DFT results

When a neutral zirconium monovacancy (V_Zr) (next to 1 N) in tetragonal CNNb2Zr2 (space group P4mm) (24-atom cell) is calculated with GGA-PBEsol, the electronic DOS in a window of about ±0.4 eV centered on the Fermi energy is 0.763 states/eV per atom.
We ran r²SCAN on monoclinic CoPTe (space group P2_1/c) and found that its atomic volume is 17.1 Å^3/atom.
We ran HSE on a phosphorus dopant on a tellurium site (P_Te) in orthorhombic Cu3Se2Te2V (space group Cmm2) (1 in 8) (remark: doubtful: it includes the strain energy of another functional's geometry) and found that its energy of substitution is 1.12 eV.
We ran r²SCAN+rVV10+SOC on Te substituting for Se (site 1 of 3) in TaSn2S3Se3 (space group P3m1) (1 in 12) and found that its electronic DOS in a window of about ±0.4 eV centered on the Fermi energy is 0.258 states/eV per atom.
When the (100) surface of Ni7GaAs2 (space group I4/mmm) (7.2 Å film) is calculated with HSE (remark: doubtful: it includes the strain energy of another functional's geometry), the E_surf is 1.63 J m-2.
We ran HISS on the (010) surface plane of monoclinic HgI2Pb2S2 (space group C2/m) (8.9 Å film) (remark: doubtful: it includes the strain energy of another functional's geometry) and found that its E_surf is 0.17 J m-2.
We ran GGA-PBEsol on a neutral copper antisite on the tin site (Cu_Sn) in monoclinic Cu9MgSn2 (space group C2/m) (36-atom cell, from the pure elements) and found that its ΔEf is 0.62 eV.
We ran HSE on the (10-10) surface plane of hexagonal Ru2Sn3Ti3 (space group P-62m) (6.3 Å film) (remark: doubtful: it includes the strain energy of another functional's geometry) and found that its E_surf is 1.86 J m-2.
We ran r²SCAN+rVV10 on a neutral Se vacancy (site 3 of 4) in KCr5Se8 (space group C2/m) (28-atom cell) and found that its net spin magnetization integrated over the cell is 32 μ_B and its highest spin magnetic moment among all atomic sites is 3.419 μ_B.
We ran GGA-PBEsol on a neutral gallium monovacancy (V_Ga) (site 1 of 2) in orthorhombic AlAs4Ga2In (space group Pmm2) (32-atom cell, from the pure elements) and found that its ΔEf is 3.23 eV.
We ran r²SCAN+rVV10 on an yttrium dopant on a barium site (Y_Ba) (10-fold site) in hexagonal Ba4Br6O (space group P6_3mc) (1 in 16) and found that its calculated largest energy gap near the Fermi level is 4.079 eV and its calculated electronic gap between occupied and empty levels is 0.198 eV.
When the (100) surface plane of tetragonal InRh3 (space group I4/mmm) (7.9 Å film) is calculated with r²SCAN, the average nearest-neighbor distance is 2.680 Å, the slab thickness between the outermost nuclei is 6.338 Å and the smallest interatomic separation is 2.638 Å.